DFT results

The reaction Ru(EtCp)2 → C14H17Ru* + H* (by C-H scission; Ru(EtCp)2 = bis(ethylcyclopentadienyl)ruthenium) on H-covered Co(0001) (1 ML, fcc sites) (surface cell area 0.84 nm², p = 10 Pa) was studied in transition-state theory on optB88-vdW//r²SCAN+rVV10 (remark: r2SCAN+rVV10 missed its lab check on sticking probabilities; another reaction may be faster; crowded by its periodic images), where its k_B T² d ln k/dT for the reaction from the adsorbed state at 250 °C equals 2.02 eV, its base-10 logarithm of the unimolecular rate constant from the adsorbed state in s⁻¹ at 250 °C equals -6.8, its log k_b (base 10, backward reaction, s⁻¹) at 250 °C equals 12.9 and its log10 of the reactive sticking coefficient at 250 °C equals -13.6.
Within rev-vdW-DF2//r²SCAN+rVV10, the reaction MoF6 → MoF4* + F* + F* at a full inhibitor layer of butanal (bound by butanal → C4H7O* + ½ H2; 5.9 per nm²) on clean (110) surface of molybdenum (slab cell with a surface area of 1.54 nm²) (remark: not checked against measurements; the inhibitors move aside, over an unknown barrier) is found to have a reaction energy before product desorption, relative to the separated reactants of -1.93 eV.
Within transition-state theory on r²SCAN+rVV10, the reaction C8H17S* + H2O → OctSH + OH* at a full inhibitor layer of 1-octanethiol (bound by OctSH → C8H17S* + ½ H2; 6.1 per nm²) on bare Cu(111) (1.48 nm² cell, gas at 10 Pa) (remark: this method missed its lab check on layers' densities and losses; a higher saddle may lie on the way; a lower path may exist) is found to have a common logarithm of the net per-site reaction rate in s⁻¹ at 150 °C, competition from other reactions ignored of -18.8, a common logarithm of the net per-site reaction rate in s⁻¹ at 250 °C, competition from other reactions ignored of -13.5, a common logarithm of the net per-site reaction rate in s⁻¹ at 350 °C, competition from other reactions ignored of -9.9 and a common logarithm of the net per-site reaction rate in s⁻¹ at 450 °C, competition from other reactions ignored of -7.5.
Within optB88-vdW//r²SCAN+rVV10, the reaction Mo(PhEt)2 → Mo(PhEt)* + PhEt (Mo(PhEt)2 = bis(ethylbenzene)molybdenum) on amorphous HfO₂ surface with an OH density of 6.7 nm⁻² (slab cell with a surface area of 1.19 nm²) (remark: not checked against measurements; one patch of a glass that a learned potential made) is found to have a reaction energy before product desorption, relative to the separated reactants of -0.31 eV, an overall reaction energy, separated reactants to separated products of 0.56 eV and an energy of desorption of the volatile product of 0.86 eV.
Bis(ethylcyclopentadienyl)ruthenium adsorbed on a full inhibitor layer of (diethylamino)trimethylsilane (bound by SiMe3(NEt2) → SiC7H18N* + ½ H2; 1.9 per nm²), less one molecule per cell, on clean (0001) surface of ruthenium (slab cell with a surface area of 1.57 nm²) was studied in transition-state theory on r²SCAN+rVV10 (remark: not checked against measurements; the inhibitors move aside, over an unknown barrier; with estimated vibrations), where its k_B T² d ln k_des/dT for molecular desorption at 250 °C equals 2.63 eV, its log₁₀ of the Arrhenius prefactor for desorption of the intact molecule, in s⁻¹, at 250 °C equals 18.5, its log10(k_des/s⁻¹) for molecular desorption at 150 °C equals -12.8, its log10(k_des/s⁻¹) for molecular desorption at 250 °C equals -6.8 and its log10(k_des/s⁻¹) for molecular desorption at 350 °C equals -2.8.
The reaction Hf(NMe2)4 → C8H23HfN4* + H* (by C-H scission; Hf(NMe2)4 = tetrakis(dimethylamido)hafnium) at a full inhibitor layer of phenol (bound by phenol → C6H5O* + ½ H2; 2.7 per nm²), less one molecule per cell, on clean (110) surface of tungsten (slab cell with a surface area of 1.48 nm²) was studied in r²SCAN+rVV10 (remark: not checked against measurements; an unconfirmed saddle), where its transition-state energy relative to the separated reactants equals -0.46 eV and its increase in TS energy caused by the inhibitor, relative to the uninhibited surface, each at its best site equals 3.16 eV.
The reaction [C2H3O2]* + MoCp2H2 → H* + [C2H3O2]MoH(C5H5)2 (MoCp2H2 = bis(cyclopentadienyl)dihydridomolybdenum) at a full inhibitor layer of acetic acid (bound by AcOH + NH2* → C2H3O2* + NH3; 4.3 per nm²), less one molecule per cell, on amorphous Si₃N₄ with 4.3×10¹⁴ cm⁻² NH₂ and 4.3×10¹⁴ cm⁻² NH (surface cell area 1.16 nm², p = 10 Pa) was studied in transition-state theory on rev-vdW-DF2//r²SCAN+rVV10 (remark: not checked against measurements; a higher saddle may lie on the way; an unconfirmed saddle; its edge-sharing tetrahedra may be unusually reactive; one patch of a glass that a learned potential made; the slab has a lower form; with estimated vibrations), where its common logarithm of the net per-site reaction rate in s⁻¹ at 150 °C, competition from other reactions ignored equals -29.8, its common logarithm of the net per-site reaction rate in s⁻¹ at 250 °C, competition from other reactions ignored equals -24.4 and its common logarithm of the net per-site reaction rate in s⁻¹ at 350 °C, competition from other reactions ignored equals -20.7.
The reaction F* + Hf(MeCp)2Me(OMe) → Me* + Hf(MeCp)2F(OMe) (Hf(MeCp)2Me(OMe) = methoxo(methyl)bis(methylcyclopentadienyl)hafnium) on a-SiO₂ with 4.1 F/nm² (surface cell area 1.45 nm², p = 10 Pa) was studied in transition-state theory on r²SCAN+rVV10 (remark: this method missed its lab check on sticking probabilities; a lower path may exist; one patch of a glass that a learned potential made; the adsorbed molecule has a nearly broken bond; the slab has a lower form; with estimated vibrations), where its common logarithm of the net per-site reaction rate in s⁻¹ at 150 °C, competition from other reactions ignored equals -10.4, its common logarithm of the net per-site reaction rate in s⁻¹ at 250 °C, competition from other reactions ignored equals -9.3, its common logarithm of the net per-site reaction rate in s⁻¹ at 350 °C, competition from other reactions ignored equals -8.5 and its common logarithm of the net per-site reaction rate in s⁻¹ at 450 °C, competition from other reactions ignored equals -7.9.
Tricarbonyl(2,3-dimethylbutadiene)ruthenium adsorbed on a-Al₂O₃ with 7.2 F/nm² (slab cell with a surface area of 1.11 nm²) was studied in transition-state theory on HSE06-D3(BJ)//r²SCAN+rVV10 (remark: not checked against measurements; one patch of a glass that a learned potential made; the slab has a lower form), where its k_B T² d ln k_des/dT for molecular desorption at 250 °C equals 1.13 eV, its log10(k_des/s⁻¹) for molecular desorption at 150 °C equals 5.1, its log10(k_des/s⁻¹) for molecular desorption at 250 °C equals 7.7, its log10(k_des/s⁻¹) for molecular desorption at 350 °C equals 9.4 and its log10(k_des/s⁻¹) for molecular desorption at 450 °C equals 10.6.
A full inhibitor layer of aniline (bound by aniline → C6H6N* + H*) on pristine Si–Co–Si trilayer-terminated CoSi₂(111) (lateral cell area 1.10 nm², 3.6 molecules per square nanometre) was studied in r²SCAN+rVV10, where its workfunction equals 3.65 eV.
The initial uptake of tris(acetylacetonato)ruthenium with no inhibitor on bare cubic TaN(100), distorted versus amorphous Si3N4 with 4.3 NH2 and 4.3 NH per nm² (gas-phase precursor at a pressure of 10 Pa) was studied in transition-state theory on r²SCAN+rVV10 (no better than guessing on published processes) (remark: this method missed its lab check on sticking probabilities; first steps on ideal surfaces, not a film's selectivity; one patch of a glass that a learned potential made; the slab has a lower form; this approach missed its lab check on selectivity; uptake on TaN(100) may be too high), where its log10(rate on TaN(100) / rate on Si₃N₄) at 150 °C equals 14.2, its log10(rate on TaN(100) / rate on Si₃N₄) at 250 °C equals 13 and its log10(rate on TaN(100) / rate on Si₃N₄) at 350 °C equals 12.1.
Within optB88-vdW//r²SCAN+rVV10, the reaction [C6H5N]H* + NiCp2 → [C6H5N]Ni(C5H5)* + CpH (NiCp2 = bis(cyclopentadienyl)nickel) at a full inhibitor layer of aniline (bound by aniline → C6H6N* + ½ H2; 4.5 per nm²), less one molecule per cell, on bare TiN(100) (1.78 nm² cell) (remark: not checked against measurements; a spectator ligand has slipped on or left its metal) is found to have a transition-state energy relative to the separated reactants of 2.02 eV, an activation barrier from the adsorbed state of 2.87 eV and a reaction energy before product desorption, relative to the separated reactants of 1.46 eV.
Within transition-state theory on rev-vdW-DF2//r²SCAN+rVV10, the reaction O-H* + MoO2Cl2 → O-MoO2Cl* + HCl at a full inhibitor layer of pyridine (bound by pyridine → C5H4N* + H*; 2.0 per nm²), less one molecule per cell, on amorphous MoO3 with 4.1 OH per nm² (a model of molybdenum's native oxide) (1.46 nm² cell, gas at 10 Pa) (remark: not checked against measurements; a lower path may exist; a structure isn't fully relaxed; from a constrained structure, not a true saddle; its electronic state is in doubt; one patch of a glass that a learned potential made; the constraint may raise the top; with estimated vibrations) is found to have a common logarithm of the net per-site reaction rate in s⁻¹ at 250 °C, competition from other reactions ignored of -1.8, a common logarithm of the net per-site reaction rate in s⁻¹ at 400 °C, competition from other reactions ignored of -1.7 and a common logarithm of the net per-site reaction rate in s⁻¹ at 550 °C, competition from other reactions ignored of -1.5.
Within RPBE//r²SCAN+rVV10, the reaction C6H6N* + H2 → aniline + H* at a full inhibitor layer of aniline (bound by aniline → C6H6N* + H*; 4.5 per nm²) on bare C54-TiSi2(001) (1.57 nm² cell) (remark: r2SCAN+rVV10 missed its lab check on layers' densities and losses; the slab has a lower form) is found to have an activation barrier from the adsorbed state of 0.97 eV and a transition-state energy relative to the separated reactants of 1.15 eV.
The reaction O-[C3H9Si]* + HfCl4 → O-HfCl3* + [C3H9Si]Cl at a full inhibitor layer of (dimethylamino)trimethylsilane (bound by SiMe3(NMe2) + H* → SiC3H9* + C2H7N; 3.4 per nm²) on amorphous TiO2 with 4.1 OH per nm² (1.46 nm² cell, gas at 10 Pa) was studied in transition-state theory on rev-vdW-DF2//r²SCAN+rVV10 (remark: not checked against measurements; from a constrained structure, not a true saddle; includes a rearrangement of the surface; one patch of a glass that a learned potential made; the top may be a constrained point on the way into the layer; with estimated vibrations), where its log k_b (base 10, backward reaction, s⁻¹) at 250 °C equals 1.8.
The reaction O-H* + Hf(OtBu)4 → O-Hf(OtBu)3* + tBuOH (Hf(OtBu)4 = tetrakis(tert-butoxo)hafnium) on OH-terminated 4H-SiC(0001) (one OH per surface Si atom) (surface cell area 1.80 nm², p = 10 Pa) was studied in transition-state theory on HSE06-D3(BJ)//r²SCAN+rVV10 (remark: r2SCAN+rVV10 missed its lab check on sticking probabilities; on the hexagonally stacked one of this polytype's two terraces), where its common logarithm of the net per-site reaction rate in s⁻¹ at 150 °C, competition from other reactions ignored equals -4.0, its common logarithm of the net per-site reaction rate in s⁻¹ at 250 °C, competition from other reactions ignored equals -4.6, its common logarithm of the net per-site reaction rate in s⁻¹ at 350 °C, competition from other reactions ignored equals -5.0 and its common logarithm of the net per-site reaction rate in s⁻¹ at 450 °C, competition from other reactions ignored equals -5.3.
Within ωB97M-V//r²SCAN+rVV10, the reaction Cl* + PH2(tBu) → PH(tBu)* + HCl (PH2(tBu) = (tert-butyl)phosphine) on Cl/Si₀.₅Ge₀.₅(100)-(2×1) (two Cl per dimer, one on each atom) (slab cell with a surface area of 1.22 nm²) (remark: r2SCAN+rVV10 missed its lab check on barriers; one random arrangement of the alloy) is found to have a transition-state energy relative to the separated reactants of 0.29 eV and a maximum activation energy from any minimum along the reaction path of 0.73 eV.
The reaction MoO2(acac)2 → C10H13MoO6* + H* (by C-H scission, on the surface's metal atoms; MoO2(acac)2 = bis(acetylacetonato)dioxomolybdenum) on bare TaN(100), cubic phase, distorted (slab cell with a surface area of 1.54 nm²) was studied in RPBE//r²SCAN+rVV10 (remark: r2SCAN+rVV10 missed its lab check on barriers; crowded by its periodic images; its electronic state is in doubt; other bonds change too; the ideal slab's distortion is peculiar to this cell), where its maximum activation energy from any minimum along the reaction path equals 0.76 eV.
Within transition-state theory on optB88-vdW//r²SCAN+rVV10, the reaction [C6H6N]* + HfCl4 → Cl* + [C6H6N]HfCl3 at a full inhibitor layer of aniline (bound by aniline + OH* → C6H6N* + H2O; 3.3 per nm²) on hydroxylated hexagonal La₂O₃(0001) (10.0 OH/nm²) (surface cell area 1.20 nm², p = 10 Pa) (remark: not checked against measurements; from a constrained structure, not a true saddle; the constraint may raise the top; the products lie above the transition state; the slab has a lower form; the surface has many forms, and lower ones may exist; with estimated vibrations) is found to have a k_B T² d ln k/dT for the reaction from the adsorbed state at 250 °C of 0.42 eV, a base-10 logarithm of the unimolecular rate constant from the adsorbed state in s⁻¹ at 250 °C of 9.1 and a log10 of the reactive sticking coefficient at 250 °C of -3.3.